Calculated properties

Crystal, System, Functional, Remark, Result
"bare, unpassivated (001) surface of the monoclinic polymorph of HfO2", "surface Hf atom (bonded to 6 O, and to F of the adsorbate; 1.0 Å below the adsorbate-free surface's top heavy atom) beside reacted ClF3 (split into ClF (on O) and 2 × F (on Hf)), surface concentration Γ = 0.95 nm⁻²", r2SCAN ΔSCF on r2SCAN+rVV10 geometries, "its lab check passed, but had no case like this; the surface is metastable, as it has a lower form; other products may be lower; less sure for a transition metal in a compound", "XPS chemical shift of Hf 4f7/2 from the substrate component -0.03 eV; Hf 4f7/2 core-level shift excluding final-state screening, relative to the same line of the substrate -0.20 eV; final-state contribution to the Hf 4f7/2 core-level shift relative to the substrate peak 0.17 eV"
α-cristobalite SiO2(101) with 4.9 single silanols per nm², "Hf atom (in C8H19HfN2O2; bonded to 2 N and 2 O, and to 2 O of the surface) of the adsorbed product of the step O-Hf(NEtMe)3* + AcOH → O-Hf(NEtMe)2(OAc)* + HNEtMe (earlier: Hf(NEtMe)4 binds at O-H and loses NEtMe as HNEtMe), coverage 0.61 per nm²", HSE06 ΔSCF on r2SCAN+rVV10 geometries, not checked against measurements; the product may have lower forms; less sure for a transition metal in a compound, Hf 4f7/2 XPS chemical shift vs. Hf bonded to 4 N in TEMAHf vapor 1.01 eV
β-Si3N4(0001) with 6.0 NH2 and 6.0 NH per nm², "Hf atom (in a molecule with no bond to the surface; bonded to O and 11 C) of intact adsorbed Hf(MeCp)2Me(OMe), coverage 0.67 per nm²", PBEsol ΔSCF on r2SCAN+rVV10 geometries, not checked against measurements; less sure for a transition metal in a compound, core-level Hf 4f7/2 binding-energy shift (relative to Hf bonded to O and 11 C in gaseous Hf(MeCp)2Me(OMe)) -0.99 eV
adsorbate-free Pt(111), "Hf atom (bonded to 4 Cl, and to 2 Pt of the surface) of intact adsorbed HfCl4, surface concentration Γ = 0.94 nm⁻²", r2SCAN ΔSCF on r2SCAN+rVV10 geometries, not checked against measurements; less sure for a transition metal in a compound, "Hf 4f7/2 BE shift from Hf with 4 bonded Cl neighbors in HfCl4 vapor (WF of the adsorbate-free surface added) -2.66 eV; hafnium 4f7/2 chemical shift (initial-state part, relative to hafnium bonded to 4 Cl in HfCl4 vapour, after adding the work function of the surface without adsorbates) -0.02 eV; final-state (FS) term of the Hf 4f7/2 CLS (ref. Hf bound to 4 Cl in HfCl4 gas, adsorbate-free surface WF added) -2.64 eV"
"hydroxylated hexagonal La2O3(0001), with 10.0 OH per nm²", "Hf atom (in C7H12HfNO; bonded to O, N and 5 C, and to 3 O of the surface) of the adsorbed product of the step O-Hf(C5H5)(NMe2)2* + H2O → O-Hf(C5H5)(NMe2)(OH)* + HNMe2 (earlier: HfCp(NMe2)3 binds at O-H and loses NMe2 as HNMe2), coverage 0.83 per nm²", HSE06 ΔSCF on r2SCAN+rVV10 geometries, "not checked against measurements; one of several forms of this termination; the surface is metastable, as it has a lower form; the product may have lower forms; a little less sure, as it converged slowly; less sure for a transition metal in a compound", Hf 4f7/2 XPS chemical shift relative to hafnium bonded to 3 N and 5 C in gaseous cyclopentadienyl tris(dimethylamino)hafnium -0.68 eV
pristine AlN(10-10), "Hf atom (in C9H17HfN2; bonded to 2 N and 5 C, and to 2 N of the surface) of reacted HfCp(NMe2)3 (split into C9H17HfN2 (on Al and N) and C2H6N (on Al)), surface concentration Γ = 0.59 nm⁻²", r2SCAN ΔSCF on r2SCAN+rVV10 geometries, "not checked against measurements; other products may be lower; less sure, as electrons probably drifted into a level that the hole pulls down; less sure for a transition metal in a compound", Hf 4f7/2 XPS chemical shift relative to hafnium bonded to 3 N and 5 C in gaseous cyclopentadienyl tris(dimethylamino)hafnium 1.19 eV; final-state (screening) part of the Hf 4f7/2 shift (relative to Hf bonded to 3 N and 5 C in gaseous HfCp(NMe2)3) -1.17 eV
(111)-oriented TiN with O on every N site of the next growth layer and H attached to one of every three such O atoms, "Hf atom (in C11H24HfN3, which has no bond to the surface; bonded to 3 N and 5 C) of reacted HfCp(NMe2)3 (turned into C11H24HfN3 (with H from the slab, with no bond to the surface)), surface concentration Γ = 0.62 nm⁻²", r2SCAN ΔSCF on r2SCAN+rVV10 geometries, "not checked against measurements; an idealized termination; other products may be lower; a charge-transfer final state, so the main line may lie higher; less sure for a transition metal in a compound", "core-level Hf 4f7/2 binding-energy shift (relative to Hf bonded to 3 N and 5 C in gaseous HfCp(NMe2)3, after adding the adsorbate-free surface's work function) -0.31 eV; final-state (screening) part of the Hf 4f7/2 shift (relative to Hf bonded to 3 N and 5 C in gaseous HfCp(NMe2)3, after adding the adsorbate-free surface's work function) -2.39 eV"
adsorbate-free Ta(110), "Hf atom (in Cl3Hf; bonded to 3 Cl, and to 3 Ta of the surface) of the adsorbed product of the step HfCl4 → HfCl3* + Cl*, surface concentration Γ = 0.81 nm⁻²", RPBE ΔSCF on r2SCAN+rVV10 geometries, not checked against measurements; the product may have lower forms; less sure for a transition metal in a compound, Hf 4f7/2 BE shift from Hf with 4 bonded Cl neighbors in HfCl4 vapor (WF of the adsorbate-free surface added) -4.24 eV
"hydroxylated monoclinic ZrO2(-111), with 2.3 terminal OH, 2.3 bridging OH and 2.3 H2O per nm²", "Hf atom (in C9H24HfN3; bonded to 3 N, and to 3 O of the surface) of the adsorbed product of the step O-H* + Hf(NEtMe)4 → O-Hf(NEtMe)3* + HNEtMe, coverage 0.75 per nm²", PBEsol ΔSCF on r2SCAN+rVV10 geometries, not checked against measurements; the product may have lower forms; less sure for a transition metal in a compound, Hf 4f7/2 XPS chemical shift vs. Hf bonded to 4 N in TEMAHf vapor 0.29 eV